{"compound": "Si(100)-(2×1):H,OH (one of each per dimer, OH at the same end of every dimer in a row)", "system": "band of the O-H stretch of OH bonded to Si (one mode per cell) at the reacting site after the step O-H* + MoO2Cl2 → O-MoO2Cl* + HCl, cell covering 1.2 square nanometres", "method": "PBEsol", "remark": "the product may have lower forms", "mean length of the stretching bonds [Å]": 0.974}
{"compound": "hydroxylated (0001) face of α-Al2O3 with 5.1 singly coordinated and 5.1 multiply coordinated OH groups per nm²", "system": "band of the antisymmetric Al-O stretch of OH bonded to three Al (mixed with the skeletal bend at OH bonded to three Al; bend of OH bonded to Al; 7 modes per cell), cell covering 1.4 square nanometres", "method": "PBEsol", "mean length of the stretching bonds [Å]": 1.855}
{"compound": "α-cristobalite SiO2(101) with 4.9 single silanols per nm²", "system": "band of the antisymmetric Mo-Cl stretch of Cl bonded to Mo (one mode per cell) at the reacting site after the step O-MoCl4* + H2O + H2O → O-MoCl3(OH)* + HCl + H2O (earlier: MoCl5 binds at O-H and loses Cl as HCl), 1.6 nm² cell", "method": "PBEsol", "remark": "the product may have lower forms", "mean length of the stretching bonds [Å]": 2.293}
{"compound": "β-Si3N4(0001) with surface densities of 6.0 nm⁻² for NH2 and 6.0 nm⁻² for NH", "system": "band of the Si-N stretch of NH2 bonded to Si (mixed with the motion of the slab's own bonds; 3 modes per cell) at the reacting site before the step N-H* + Hf(OMe)4 → N-Hf(OMe)3* + MeOH, cell covering 1.5 square nanometres", "method": "r²SCAN+rVV10", "mean length of the stretching bonds [Å]": 1.728, "Cartesian force constant between the bond's two atoms (along the bond) [eV/Å²]": 20.2, "share of the named motion in the band [%]": 66}
{"compound": "hydroxylated monoclinic HfO2(-111), with 2.3 terminal OH and 2.3 bridging OH per nm²", "system": "band of the Hf-Cl stretch of Cl bonded to two Hf (one mode per cell) at the reacting site after the step O-H* + O-HfCl3* → (O)2HfCl2* + HCl (earlier: HfCl4 binds at O-H and loses Cl as HCl), 1.3 nm² cell", "method": "r²SCAN+rVV10", "remark": "the product may have lower forms", "mean length of the stretching bonds [Å]": 2.385, "Cartesian force constant between the bond's two atoms (along the bond) [eV/Å²]": 11.8, "share of the named motion in the band [%]": 79}
{"compound": "Ge(100)-(2×1):H,OH (one of each per dimer, OH at the same end of every dimer in a row)", "system": "band of the antisymmetric Mo-O stretch of O bonded to Mo (mixed with the bend of OH bonded to Ge; one mode per cell) at the reacting site after the step O-H* + MoO2Cl2 → O-MoO2Cl* + HCl, cell covering 1.3 square nanometres", "method": "PBEsol", "remark": "the product may have lower forms", "mean length of the stretching bonds [Å]": 1.706}